C$_{6}$H$_{18}$N$_{8}$O$_{6}$S$_{2}$ (space group P-1), (001) plane strained biaxially by -2.4%; HSE06+D3; computed band gap 4.28 eV
Fe$_{4}$PtPdNi$_{2}$ (space group Cmmm), under 2.5 GPa pressure; r2SCAN+rVV10; computed band gap 0.00 eV